First-principles data

Bi₆GeTe₁₀ in No. 166 was studied in r2SCAN+rVV10, where its average atomic basin volume of germanium from Bader analysis equals 20.6 Å³, its average atomic basin volume of bismuth from Bader analysis equals 27.2 Å³ and its average atomic basin volume of tellurium from Bader analysis equals 39.3 Å³.
Sr₃Pd₂Bi₄ in No. 12 was studied in r2SCAN+rVV10, where its avg. Im ε_inter for λ from 800 to 2500 nm equals 15.
Within r2SCAN, NbVPd₂ in No. 123 is found to have a Nb 4d orbital occupancy per atom of 4.2, an occupied Nb 4d band centre relative to EF of -2.28 eV, a V 3d orbital occupancy per atom of 3.8, an occupied V 3d band centre relative to EF of -1.75 eV, a Pd 4d orbital occupancy per atom of 9.2 and an occupied Pd 4d band centre relative to EF of -3.79 eV.
Within r2SCAN, Ti₆O₂N in No. 162 is found to have an avg. Im ε_inter for λ from 800 to 2500 nm of 28.
Zn₃Ga₁₂Al in No. 2 was studied in r2SCAN, where its modulus of rigidity equals 20.6 GPa, its Young's modulus of elasticity equals 55.9 GPa, its lateral contraction ratio ν equals 0.35, its mass per unit volume equals 6.29 g/cm^3, its bulk modulus of elasticity equals 61.1 GPa and its universal anisotropy equals 2.3.
Within r2SCAN, Ca₂Ru₃CuGe₄ in No. 115 is found to have a ρλ figure of merit along the worst transport axis of 33.1 ×10⁻¹⁶ Ω m².
HoNi₄Au in No. 216 was studied in r2SCAN, where its elastic constant C11 equals 253 GPa, its elastic constant C12 equals 121 GPa and its elastic constant C44 equals 80.0 GPa.
ZrHg₃ in No. 221 was studied in r2SCAN, where its free-carrier plasma energy without interband screening equals 4.77 eV, its energy of the lowest-lying plasmon equals 11.82 eV, its solar energy absorption of an opaque layer equals 42 %, its VLT (10 nm film) equals 18 % and its avg. Im ε_inter for λ from 800 to 2500 nm equals 24.
LaScAl4 in R-3m was studied in r2SCAN, where its Al 3p orbital occupancy per atom equals 2.2 and its occupied Al 3p band centre relative to EF equals -3.10 eV.
Within r2SCAN+rVV10, RbAuGeS₃ in No. 12 is found to have a zz component of the Rb electric-field-gradient tensor in its principal axis system of 4.14 ×10²¹ V/m², an electric field gradient asymmetry η at the rubidium nucleus of 0.11, a Rb NQCC (absolute value) of 13.4 MHz, a highest ν_NQR(Rb) of 6.70 MHz, a zz component of the Ge electric-field-gradient tensor in its principal axis system of 7.00 ×10²¹ V/m² and an electric field gradient asymmetry η at the germanium nucleus of 0.98.
Within HSE06, Cd₆NiO₈ in No. 225 is found to have a computed VBM–CBM gap of 1.73 eV.
Within r2SCAN, EuBS₃O₁₂ in No. 15 is found to have an electron effective mass of 31.00 m₀.